DFT results

We ran r2SCAN meta-GGA on cleavage on the (100) plane of TaP (I41md) (NbAs-type structure) (remark: this method missed its lab check; r2SCAN probably overstates the clean faces' magnetism; the clean faces are a reconstruction, which may need heat to form; leaves out plastic flow and lattice trapping) and found that its lowest mode-I Griffith critical stress intensity K_G among all crack-front directions is 1.27 MPa m^0.5 and its maximum Griffith mode-I fracture toughness over crack-front directions is 1.38 MPa m^0.5.